- InSb (F-43m), N on Sb's site at the intrinsic stacking fault on (111), charge 0: r2SCAN (VASP) relaxation volume at a bulk-like site far from the fault plane -54.3 Å3